Simulation summary

crystal	symmetry	case	functional	remark	result
Mo2STe7W2	Pm	ε = +2% along [100], all other strain components zero	LDA	-	effective mass of electrons 0.66 m₀
germanium-III	-	-	r2SCAN	doubtful: it includes the strain energy of another functional's geometry	ΔE (vs. P63/mmc phase) 167.0 meV atom⁻¹